Q: What does harmonic transition-state theory on optB88-vdW//rev-vdW-DF2 give for SiF4(ads) → SiF3(ads) + F(ads) on TaSi2(10-12) (Si termination, Cl precoverage 3.9 nm⁻²) (lateral cell area: 1.53 nm²) (remark: the same calculation in rev-vdW-DF2 missed its lab check on clean surfaces' barriers)?
A: The log₁₀ of the forward rate constant kf (s⁻¹) at 200 °C is 6.0, the log₁₀ of the forward rate constant kf (s⁻¹) at 300 °C is 7.0, the log₁₀ of the forward rate constant kf (s⁻¹) at 400 °C is 7.7, the log10 of the reverse rate constant in s⁻¹ at 300 °C, per site at unit coverages is 4.4 and the log10 γ (reaction probability per gas-phase collision with the surface, no blocking by the layer, 300 °C) is -4.9.

Q: What does r2SCAN ΔSCF on r2SCAN+rVV10 geometries give for a C atom (bonded to 2 H, C and S) of intact adsorbed BuSH on hydroxylated monoclinic ZrO2(-111), with 4.5 bridging OH per nm² (coverage 0.75 per nm²) (remark: not checked against measurements; at best metastable, as a reacted form is lower; a bond of the surface opens)?
A: The core-level C 1s binding-energy shift (relative to C bonded to 2 H, C and S in gaseous BuSH) is -1.17 eV, the initial-state part of the C 1s shift (relative to C bonded to 2 H, C and S in gaseous BuSH) is 0.09 eV and the final-state (screening) part of the C 1s shift (relative to C bonded to 2 H, C and S in gaseous BuSH) is -1.26 eV.